[r2SCAN+rVV10] orthorhombic Cs₂LiP [#63]: V/N = 34.3 Å^3/atom
[r2SCAN+rVV10] monoclinic ErNa₂PmTe₄ [#10]: V/N = 31.5 Å^3/atom
[r²SCAN] NbNi8Pt3 [P3m1]: V/N = 12.2 Å^3/atom
[r²SCAN] Mg2FeRh5Si2 [P4/mbm]: V/N = 14.5 Å^3/atom